Calculated properties

LAK on r2SCAN geometries predicts that an In atom (bonded to 5 O at 2.06 to 2.30 Å) in In-Zn-O in the amorphous phase (In:Zn at. ratio 1:2) (defect-free, melt-quenched sample 4) (remark: such values missed their lab check, which had only other elements; a learned potential made the glass) has a quadrupole coupling constant C_Q of ¹¹⁵In of 178 MHz.